PET-OMat-S (machine-learned potential) gives a neutral vacant Zr site (VZr) in ZrMnPt$_{2}$ (I4/mmm, #139) (32-atom cell, from the pure elements) a defect formation energy of 2.8 eV.
MACE-MPA-0+D3(BJ) (machine-learned potential) predicts that Hg substituting for Al (site 1 of 2) in Ga3Al2BAs6 (P1) (1 in 4) has a substitution energy of 1.6 eV.
DFT (PBEsol) predicts that a neutral vacant N site (VN) (site 3 of 6) in TaW$_{3}$Mo$_{2}$N$_{6}$ (P3m1, #156) (48-atom cell) has a density of states within about 0.4 eV of the Fermi level of 0.661 states/eV per atom.
HSE06 hybrid DFT predicts that SnGe3STe2Se (P1) (remark: doubtful: it includes the strain energy of another functional's geometry) has an energy of mixing from SnGe3STe3 and SnGe3SSe3 in the Pm structure of -0.363 meV/atom.